Crystal; Space group; System; Method; Remark; Energy of substitution [eV]
gallium sulfide Ga2S3; Cm, #8; Ge_{Ga} (site 4 of 4), 1 in every 12 substituted; LDA; doubtful: it includes the strain energy of another functional's geometry; 2.02
Ti6MoFe intermetallic; I4/mmm, #139; W_{Mo}, 1 in every 4 substituted; HSE06; doubtful: it includes the strain energy of another functional's geometry; 0.55